In experiments on Pb (Fm-3m), the shear modulus is 5.5 GPa (typical value) and the Young's modulus is 15.7 GPa (polycrystal, rolled).
Task: estimate the r2SCAN result for hexagonal close-packed lead.
Answer: density of states within about 0.2 eV of the Fermi level 0.554 states/eV per atom, shear modulus (Hill average) 8.52 GPa, Young's modulus (Hill average) 23.99 GPa, elastic constant C11 62.28 GPa, elastic constant C12 40.97 GPa and elastic constant C13 33.20 GPa

Q: What does rev-vdW-DF2 give for InCrBr₃ (P2₁/c, #14)?
A: The lattice constant a is 4.123 Å, the lattice constant b is 14.79 Å, the lattice constant c is 9.286 Å, the density is 4.781 g/cm³, the mean distance to the nearest neighbour is 2.661 Å and the β of the conventional cell is 94.28 °.